DFT results

| crystal | symmetry | case | method | remark | result |
|---|---|---|---|---|---|
| Ti2CN | P4/mmm | constrained to the Zr2CN lattice | WC | - | electronic density of states near the Fermi level (within about 0.2 eV) 0.447 states/eV per atom; mean Fermi velocity ⟨vF⟩ 4.602 10⁵ m/s |
| ZrPtSe3Te | - | free-standing 2D crystal, biaxial strain ε∥ = +1% | PBE | doubtful | electronic density of states near the Fermi level (within about 0.2 eV) 0.203 states/eV per atom |
| PdPb2 | I4/mcm | -0.5% biaxial strain in the (001) plane | r2SCAN | - | electronic density of states near the Fermi level (within about 0.2 eV) 0.483 states/eV per atom; E(ε) − E(0) 0.470 meV per atom; mean in-plane normal stress in the tension-positive convention -0.586 GPa |
| TiRu2NiSi4 | Pm | - | WC | doubtful: the average over energy may be far from the value at the Fermi level itself, and can even change the other way | electronic density of states near the Fermi level (within about 0.2 eV) 0.470 states/eV per atom |
| Pt2Ni2SiGe3 | Pm | under biaxial strain of +2% in the (001) plane | PBEsol | - | electronic density of states near the Fermi level (within about 0.2 eV) 0.318 states/eV per atom; E(ε) − E(0) 7.622 meV per atom; mean in-plane normal stress in the tension-positive convention 4.265 GPa |
| hcp iridium | - | under biaxial strain of +2% in the (0001) plane | LAK | - | electronic density of states near the Fermi level (within about 0.2 eV) 1.292 states/eV per atom; mean in-plane normal stress in the tension-positive convention 10.33 GPa |
| TiMoRu2 | P4/mmm | on the lattice of TiTaRu2 | LDA | - | electronic density of states near the Fermi level (within about 0.2 eV) 0.904 states/eV per atom; mean Fermi velocity ⟨vF⟩ 3.294 10⁵ m/s |
| Ni2GeSi | Pmc21 | under biaxial strain of -2.4% in the (001) plane | PBEsol | - | electronic density of states near the Fermi level (within about 0.2 eV) 0.265 states/eV per atom; E(ε) − E(0) 9.011 meV per atom; mean in-plane normal stress in the tension-positive convention -4.631 GPa |
| HgLu2O4 | I4/mmm | - | revPBE+D3(BJ) | - | electronic density of states near the Fermi level (within about 0.2 eV) 0.077 states/eV per atom |
| Ta3NbC4 | C2/m | +1.6% axial strain along [010] at fixed cross-section | WC | - | electronic density of states near the Fermi level (within about 0.2 eV) 0.346 states/eV per atom |
| rutile tungsten(IV) oxide | P42/mnm | - | LAK | - | electronic density of states near the Fermi level (within about 0.2 eV) 0.323 states/eV per atom |
| TaW3Mo2 | Cm | - | WC | - | electronic density of states near the Fermi level (within about 0.2 eV) 0.420 states/eV per atom |
| rock salt titanium mononitride | Fm-3m | under biaxial strain of +2% in the (110) plane | PBE | - | electronic density of states near the Fermi level (within about 0.2 eV) 0.445 states/eV per atom; mean Fermi velocity ⟨vF⟩ 6.712 10⁵ m/s; E(ε) − E(0) 12.94 meV per atom; mean in-plane normal stress in the tension-positive convention 10.70 GPa |
| FeMnCdPb | P4mm | at 4.5 GPa | LDA | - | electronic density of states near the Fermi level (within about 0.2 eV) 0.852 states/eV per atom; mean Fermi velocity ⟨vF⟩ 2.688 10⁵ m/s; near-EF spin polarization -64.40 %; largest on-site spin moment 3.733 μB |
| MnNi4Co5 | P3m1 | under uniaxial strain of +3% in the [1-100] direction | PBEsol | - | electronic density of states near the Fermi level (within about 0.2 eV) 1.256 states/eV per atom; near-EF spin polarization -46.36 %; largest on-site spin moment 1.729 μB; E(ε) − E(0) 8.363 meV per atom; axial stress under uniaxial loading (tensile positive) 8.395 GPa |
| TiWS2Te2 | P3m1 | - | rev-vdW-DF2 | - | electronic density of states near the Fermi level (within about 0.2 eV) 0.487 states/eV per atom |
| ZrTa3AlC5 | R3m | - | LDA | - | electronic density of states near the Fermi level (within about 0.2 eV) 0.224 states/eV per atom |
| Mn3Co2Ni | P4/mmm | - | PBE | - | electronic density of states near the Fermi level (within about 0.2 eV) 0.781 states/eV per atom; near-EF spin polarization 60.65 %; largest on-site spin moment 3.276 μB |
| BaPbNb2O6 | Fm-3m | - | PBE | - | electronic density of states near the Fermi level (within about 0.2 eV) 0.333 states/eV per atom; G_VRH 61.48 GPa; Hill Young's modulus EH 165.0 GPa; single-crystal elastic constant C11 309.8 GPa; single-crystal elastic constant C12 106.1 GPa; single-crystal elastic constant C44 43.31 GPa |
| lanthanum disilicide | I4/mmm | - | PBE | - | electronic density of states near the Fermi level (within about 0.2 eV) 0.479 states/eV per atom; mean Fermi velocity ⟨vF⟩ 6.437 10⁵ m/s |
| AlCoPtNi | Pmmm | - | LDA | - | electronic density of states near the Fermi level (within about 0.2 eV) 1.110 states/eV per atom; mean Fermi velocity ⟨vF⟩ 2.344 10⁵ m/s; near-EF spin polarization -44.97 %; largest on-site spin moment 1.098 μB |
| Ti3Mn3Sn2 | P-6m2 | - | PBE | - | electronic density of states near the Fermi level (within about 0.2 eV) 1.038 states/eV per atom; near-EF spin polarization -23.50 %; largest on-site spin moment 1.908 μB |
| NiAgCu2In2 | P-6m2 | - | MS2 | - | electronic density of states near the Fermi level (within about 0.2 eV) 0.327 states/eV per atom |
| Nb2V2WMo | C2/m | on the lattice of Zr2V2WMo | LDA | - | electronic density of states near the Fermi level (within about 0.2 eV) 0.532 states/eV per atom |
| VSn2S6 | P-3m1 | +1.5% uniaxial strain along [0001] | rev-vdW-DF2 | - | electronic density of states near the Fermi level (within about 0.2 eV) 0.312 states/eV per atom; near-EF spin polarization 87.09 %; largest on-site spin moment 1.133 μB; E(ε) − E(0) 0.168 meV per atom; axial stress under uniaxial loading (tensile positive) 0.398 GPa |
| titanium(IV) sulfide | P-3m1 | - | LDA+SOC | - | electronic density of states near the Fermi level (within about 0.2 eV) 0.207 states/eV per atom; mean Fermi velocity ⟨vF⟩ 3.540 10⁵ m/s |
| Mn3Sn | P63/mmc | under biaxial strain of +1% in the (0001) plane | PBE | doubtful | electronic density of states near the Fermi level (within about 0.2 eV) 0.816 states/eV per atom; near-EF spin polarization -11.36 % |
| W4MoN5 | P-6m2 | +3% uniaxial strain along [0001] | PBE | - | electronic density of states near the Fermi level (within about 0.2 eV) 0.569 states/eV per atom |
| Sn2PbSi | P21/m | - | r2SCAN+rVV10 | - | electronic density of states near the Fermi level (within about 0.2 eV) 0.073 states/eV per atom |
| Y2PTe2S | P-3m1 | under 4 GPa | PBE | - | electronic density of states near the Fermi level (within about 0.2 eV) 0.829 states/eV per atom |
| VIrSi2 | Pmc21 | under biaxial strain of -3% in the (001) plane | PBEsol | - | electronic density of states near the Fermi level (within about 0.2 eV) 0.578 states/eV per atom; E(ε) − E(0) 20.72 meV per atom; mean in-plane normal stress in the tension-positive convention -8.053 GPa |
| Ti2NbC2N | I4mm | - | WC | - | electronic density of states near the Fermi level (within about 0.2 eV) 0.347 states/eV per atom |